The P–F complex (P_Si–F_O) in hafnon (hafnium silicate) (charge +1, spin 1/2, about Cs symmetry, nucleus: Si with 4 O at 1.62 to 1.65 Å, 2.71 Å from the atom with the most spin) was studied in DD-PBE0 on HSE06 geometries (remark: this charge is never the stable one), where its integrated spin magnetization in the atom's Voronoi volume equals 0.022 electrons. Sc on Hf's site next to Ta on Hf's site in monoclinic HfO2 (space group P21/c) (charge -1, spin 1/2, about C1 symmetry, nucleus: Hf with 7 O at 2.05 to 2.25 Å, 3.44 Å from the atom with the most spin) was studied in r2SCAN on HSE06 geometries (remark: hardly checked against measurements for such a metal; the isotropic part lacks core polarization), where its isotropic component of the ¹⁷⁷Hf hyperfine tensor equals 12.9 MHz and its ¹⁷⁷Hf dipolar HFC A_dip (A∥ = A_iso + 2A_dip) equals 0.42 MHz. Within harmonic transition-state theory on optB88-vdW//rev-vdW-DF2, the dissociation of adsorbed SiCl2I2 into adsorbed SiClI2 and adsorbed Cl on the Si-terminated (021) surface of ZrSi2 (c < a < b setting) (remark: the same calculation in rev-vdW-DF2 missed its lab check on barriers; the path may rise further; only an estimate, as no saddle converged) is found to have a log10 of the forward rate constant in s⁻¹ at 200 °C of 10.9, a log10 of the forward rate constant in s⁻¹ at 300 °C of 11.0, a log10 of the forward rate constant in s⁻¹ at 400 °C of 11.2, a 300 °C reverse rate constant per site at unit coverages, log10(k/s⁻¹) of -1.7 and a log10 of the probability of reaction per surface impingement from the gas at 300 °C of 0.0. Mn in an interstitial position (Mn_i) in zinc-blende boron phosphide (space group F-43m) was studied in r²SCAN, where its QTAIM charge of the Mn atom with the defect in the +2 charge state equals 0.93 e and its QTAIM charge of the Mn atom with the defect in the -1 charge state equals 0.45 e. Within DLPNO-CCSD(T)/CBS//B3LYP-D4 plus ωB97M-V/SMD solvation, the reaction of Si(OH)3-OH with water, assisted by HF, that cleaves its Si-O bond in aqueous solution (3 extra explicit H2O, [etchant] = 1 M, associative pathway) (remark: this method missed its lab check; the change with temperature is unreliable) is found to have a log₁₀(k_TST/s⁻¹) per bond (80 °C, [etchant] = 1 M) of -2.0. the solution-phase equilibrium [Sr(C6H5O7)(H2O)5]⁻ ⇄ [Sr(C6H5O7)(OH)(H2O)4]²⁻ + H⁺ (solvent: water) (ligand, in any protonation state: citrate) was studied in r2SCAN-D4/SMD//B3LYP-D4 with 12 explicit outer waters (remark: the same calculation in ωB97M-V/SMD missed its lab check; the method's mean absolute error on like measurements is 2.6 log units), where its pKa value at 25 °C equals 13.4. Within HSE06, Si on Hf's site near the interface of HfO2 on Si(001) (lower Si(001) face, interface 2 with a-HfO2, site 2.9 Å into the HfO2, bonded to 6 O) (remark: one site in one model; shallow levels aren't counted; includes a wider rearrangement of the stack) is found to have an equilibrium charge state for any Fermi level position in the Si gap of 0.00 e. Within r2SCAN+rVV10, a lone Nb adatom at a square-microfaceted A step on Re(0001) is found to have a distance to the closest Re atom at the foot of the step of 2.57 angstrom, a Bader partial charge at the base of the step of 0.77 e and a magnitude of the Hirshfeld-partitioned spin moment at the step foot of 0.00 μB. Within r²SCAN, the H-N interstitial pair in Ru (ruthenium) (space group P63/mmc) (96-site supercell, pair separation 3.51 Å, 1 common host neighbor, H coordinated by 6 Ru and N by 6 Ru) (remark: not checked against measurements) is found to have a pair binding energy (positive when binding is favorable) of -0.054 eV. Within optB88-vdW on rev-vdW-DF2 geometries, an ordered monolayer of the phosphonic acid C7H9O3P (R-PO(OH)2 → RPO3H* + ½ H2, R = benzyl) on bare (111)-oriented aluminum surface (molecular coverage 4.84 nm⁻², 2 per periodic cell) (remark: this kind of calculation missed its lab check; such changes were mostly too negative; noisy by about 0.05 eV; a thicker slab binds a little more weakly) is found to have a work function shift relative to the uncoated surface of -1.65 eV. The etch step (*Si)2(*SiI)SiI → the surface without it + SiI2(g) (SiI2 leaving, with its neighbour's I) on Si(100)(2×1)-I, one I atop each dimer atom (1.18 nm² surface cell) was studied in r2SCAN+rVV10 (remark: this method missed its lab check on desorption; a ligand bridges two atoms, which the equation doesn't show; for the first to leave a perfect terrace; includes the strain of a crowded layer), where its overall reaction energy to the desorbed products equals 5.13 eV. An ordered monolayer of the carboxylic acid C12H24O2 (R-COOH → RCOO* + ½ H2, R = undecyl) on bare (111)-oriented platinum surface (molecular coverage 4.28 nm⁻², 2 per periodic cell) was studied in optB88-vdW on rev-vdW-DF2 geometries (remark: not checked against measurements; noisy by about 0.05 eV), where its Φ_bare equals 6.00 eV. Within r2SCAN+rVV10, the ligand transfer F* + Hhfac → hfac* + HF, which hands hfac to the added Zn atom (originally bonded to 5 F) on ZnF2(110) with one added ZnF2 unit (1.65 nm² surface cell) (remark: not checked against measurements) is found to have a most strongly bound state energy found, relative to the isolated reactants of -2.13 eV and a reaction energy from the most strongly bound state found to the separated products of 1.16 eV. Interstitial Cu at the intrinsic stacking fault on (111) in AlSb (space group F-43m) (charge +1, relative to its lowest site in the bulk on the polar fault's lower-energy side) was studied in r2SCAN (VASP) (remark: not checked against measurements; uncertain by about 0.005 eV from the potential step across the fault), where its relative energy of the site coordinated by 3 Sb and 3 Al atoms, 5.4 Å from the fault centre towards the anion-terminated face equals -0.007 eV and its defect site energy at a distance of 12.1 Å from the central plane of the fault in the anion-face direction (coordination: 4 Sb) equals 0.180 eV. the transition-state structure for C diffusing into the Ti(0001) slab (C areal density 1.9 nm⁻², path endpoints: lowest-energy subsurface sites ≤ 2.15 Å and 2.15–4.3 Å deep) was studied in rev-vdW-DF2 (remark: magnetic, but relaxed without spin; a whole plane shifted sideways, so it may depend on the slab's size), where its maximum host-atom displacement equals 0.65 angstrom and its host strain energy E_strain equals 1.60 eV. The ligand transfer F* + SiHCl(CH3)2 → H* + SiFCl(CH3)2, which hands H to a top Mg atom (originally bonded to 5 F) on MgF2(110) facet (1.58 nm² surface cell) was studied in r2SCAN+rVV10 (remark: this method missed its lab check on barriers; a lower path may exist; the barrier may be largely the molecule's release from another site; the ligand ends on another atom), where its overall activation barrier including product desorption (maximum energy increase from any state to a subsequent one) equals 1.97 eV. Within r2SCAN+rVV10, Be on Bi's site in BiSbTe3 (space group P2/m) (an ordered alloy) is found to have a QTAIM charge of the Be atom with the defect in the -1 charge state of 1.55 e. Within LAK ΔSCF on r2SCAN geometries, an In atom (neighbours O at 2.02, 2.04, 2.07, 2.18 and 2.40 Å; nearest metal Ga at 2.90 Å; 2.54 Å from the defect) at an O vacancy (charge +2; the missing O was bonded to 1 In and 2 Ga; nearest metals Ga at 2.4 Å, In at 2.5 Å, Ga at 3.4 Å, In at 3.4 Å and Ga at 3.4 Å) in amorphous In-Ga-Zn oxide (In:Ga:Zn = 2:3:1) (remark: not checked against measurements; a learned potential made the glass; includes a lasting rearrangement of the glass; without the cell's charged background, about 0.2 eV higher per unit of positive charge) is found to have an In 3d core-level shift (CLS) from the mean In binding energy in the pristine film of 0.32 eV. Within ωB97M-V//ωB97X-D3(BJ), the gas-phase dissociation MgH(NiPr2)⁻ → MgH⁻ + NiPr2 (remark: not checked against measurements; the ion is at best metastable) is found to have a ΔE of dissociation at 0 K of 2.22 eV. Ga on Si's site next to Ga on Si's site in alpha-quartz SiO2 (space group P3221) (in its lowest form at each charge) was studied in r²SCAN (remark: not checked against measurements), where its relaxation volume of the defect with charge 0 equals 20.2 Å3, its biaxial strain coefficient of the formation energy, (001) plane, tensile strain positive, charge state q = 0 equals -131 meV/%, its lowest slope of formation energy vs. tensile strain among defect orientations, uniaxial stress along [100], charge 0 equals -77 meV/% and its strain derivative of the defect formation energy for uniaxial stress along [100] (tensile strain positive), charge state 0, maximum over defect orientations equals -11 meV/%. Within transition-state theory on rev-vdW-DF2//r2SCAN+rVV10, the reaction SiH2Cl2(g) + H* → SiH2Cl* + HCl(g) (exchange with a surface group; the molecule's Cl atom bonds to the surface group's H atom, and the rest of the molecule stays on the surface) at a surface In atom on H-terminated InN(0001) (three-quarters of the surface atoms H-terminated, A = 1.30 nm² per cell) (remark: not checked against measurements; other bonds change too; the products lie above the transition state) is found to have a log10 of the reaction rate per free site in s⁻¹ from the gas at 1 Torr and 400 °C of 0.1, a log10 of the reaction rate per free site in s⁻¹ from the gas at 1 Torr and 550 °C of 0.5 and a log10 of the reaction rate per free site in s⁻¹ from the gas at 1 Torr and 700 °C of 0.8. Within GGA-PBEsol, W/Cu(2 ML)/Ir(111) (single adatom, pseudomorphic film) (remark: the same calculation in r2SCAN+rVV10 missed its lab check on metal adatoms; the adatom is metastable, as it's lower once it enters or rearranges the surface; it's partly embedded in the top layer; functionals disagree on its spin; the added element's arrangement is assumed) is found to have a ΔE_ads from the free atom (negative = exothermic) of -4.546 eV. Y on Al's site next to Zr on Al's site in wurtzite AlN (space group P63mc) (charge -1, spin 1, about Cs symmetry, nucleus: N with 2 Al at 1.80 Å, 1 Zr at 2.10 Å and 1 Y at 2.25 Å, 2.1 Å from the atom with the most spin) was studied in DD-PBE0 on HSE06 geometries (remark: sensitive to the k-mesh), where its isotropic ¹⁴N hfcc equals -1.95 MHz, its nitrogen-14 anisotropic hyperfine parameter (A∥ − a)/2 equals -0.72 MHz, its e²Qq/h (¹⁴N) equals 0.73 MHz and its integrated spin magnetization in the atom's Voronoi volume equals 0.094 electrons. CH3O adsorbed on Mo(321) precovered with 6.3 Br per nm² (1.11 nm² cell) was studied in optB88-vdW//rev-vdW-DF2 (remark: the same calculation in rev-vdW-DF2 missed its lab check on clean surfaces), where its formation energy relative to CH4(g), H2O(g) and H2(g) equals -0.41 eV and its change in adsorption energy relative to the clean surface (positive = weaker binding) equals 0.51 eV. Al6 cluster adsorbed on monolayer MoSe2 (lowest total energy among the structures sampled, no cluster-surface reaction) was studied in r2SCAN+rVV10 (remark: this method missed its lab check), where its average adatom–adatom binding energy per atom of the cluster, isolated-adatom reference (positive = attractive) equals 0.99 eV, its E_detach (one atom to an isolated adatom) equals 2.00 eV, its formation energy per atom with respect to bulk metal equals 1.36 eV, its Eb = (E_slab + n E_atom − E_cluster/slab)/n equals 2.38 eV, its splitting energy into 4-atom + 2-atom adsorbed clusters equals 2.68 eV and its splitting energy into 3-atom + 3-atom adsorbed clusters equals 3.17 eV. the reaction Co(iPr-dad)2* → Co(CH3CH(CH3)NCHCNCH(CH3)CH3)(iPr-dad)* + H* on Si-terminated CoSi2(111) precovered with 6.1 H per nm² (1.49 nm² cell, iPr-dad: 1,4-diisopropyl-1,4-diazabutadiene) was studied in rev-vdW-DF2 (remark: this method missed its lab check on clean surfaces' barriers; any barrier to entering the layer is left out), where its apparent activation barrier, referenced to the gas-phase reactant equals -0.20 eV. gaseous Mo(PMe3)⁻ (sextet, in loosely held pieces, anion of: (trimethylphosphine)molybdenum) was studied in ωB97X-D3(BJ), where its stockholder (Hirshfeld) charge on Mo equals -0.84 e and its Hirshfeld spin population on the Mo atom equals 4.95. V (vanadium) (space group Im-3m) (stretched along [111], otherwise unconstrained) was studied in RPBE (remark: the same calculation in r2SCAN missed its lab check; in r2SCAN an instability sets in before the peak), where its ideal strength in tension (first peak of the true stress vs. strain curve) equals 30.4 GPa. near-interfacial Si-site C in the SiO2/4H-SiC(1-100) system (layer: amorphous SiO2, distance from interface 1: 1.3 Å, bonded atoms: 4 O) was studied in HISS (remark: one site in one model; shallow levels aren't counted), where its energetically favored charge state across the whole 4H-SiC bandgap equals 0.00 e. Within r2SCAN on HSE06 geometries, the Mg–Hf complex (Mg_Al–Hf_Al) in θ-alumina (space group C2/m) (net charge -1, electron spin 1/2, host Al sites with 6 bonds to O averaging 1.93 Å and 6 averaging 1.93 Å, symmetry close to C1) is found to have a total spin population on the Al atoms of 0.23 electrons, a total spin population on the Hf atoms of 0.41 electrons, a total spin population on the Mg atoms of 0.00 electrons and a total spin population on the O atoms of 0.37 electrons. The reaction CH3* + H* → CH4(g) (recombinative desorption) at neighbouring atoms of two dimers in one row (Ge-CH3 and Ge-H) on otherwise hydrogen-terminated Ge(001) 2x1 surface (2.56 nm² surface cell) was studied in r2SCAN+rVV10 (remark: this method missed its lab check on barriers), where its reaction barrier equals 2.55 eV and its reverse activation energy from the adsorbed products equals 1.40 eV. Within ωB97M-V//ωB97X-D3(BJ), the gas-phase dissociative electron attachment e⁻ + PtCl2(tmeda) → PtCl(tmeda)⁻ (rearranged) + Cl (tmeda: tetramethylethylenediamine) (remark: not checked against measurements) is found to have a minimum energy thermochemically required for the reaction at 0 K of 3.09 eV.